Computed values

Calculations on S substituting for C at the C core of an intrinsic (vacancy-type) Frank partial in carborundum (SiC) in P63mc (4H polytype, b = 1/4[0001], line direction ⟨11-20⟩, fault plane (0001), lowest-energy core found, one defect every 12.3 Å along the line) with HSE06 on r2SCAN geometries (remark: the same calculation in r2SCAN missed its lab check in Si) yield a segregation energy to the dislocation with E_F at VBM + 0.74 eV, sign chosen so that positive means attraction of 1.25 eV and a segregation energy to the dislocation with E_F at VBM + 2.27 eV, sign chosen so that positive means attraction of 2.57 eV.